First-principles data

crystal, space group, case, method, remark, CBM effective mass [m_e]
BeNa2SiTeSe3, #1, -, r2SCAN, -, 1.13
Al5As4P, #82, -, PBEsol+D3(BJ), doubtful, 0.36
Sr3AsClBr2, #123, (001) plane strained biaxially by -1%, r2SCAN, -, 0.40
CO2, P42/mnm, at 1 GPa, MGGAC, -, 0.70
hexagonal mercuric oxide, -, "+2% uniaxial deformation along [11-20], cell otherwise fixed", rev-vdW-DF2, "doubtful: the k-points may have missed a band edge, or a crossing of bands", 1.84
CaSn2O5, #15, -, v2-sregTM, -, 0.30
spinel cadmium indate, -, at a pressure of 4 GPa, r2SCAN, -, 0.20
V2MoO8, #35, [100] axis strained uniaxially by +1.5%, PBEsol+U, -, 0.87